1. Pu5AsS4 in I4/m: DFT-r2SCAN density 10.04 g/cm³, energy above competing phases 5 meV/atom, cohesive energy 5.12 eV/atom, states at Fermi level 0.82 per eV per atom
2. Zr3P(100) surface in P4_2/n: DFT-PBEsol work function 3.5 eV
3. Hf3ZrN in P2/m: r²SCAN+rVV10 formation energy -0.9 eV/atom
4. Hf3Ge2(001) surface in P4/mbm: DFT-r2SCAN adsorption energy of whole H2O in r2SCAN -1.19 eV